compound & symmetry & case & theory & volume [Å³ per atom] \\
\hline
Mo1 V6 W3 & P2_1/m & no spin & r²SCAN & 14.2 \\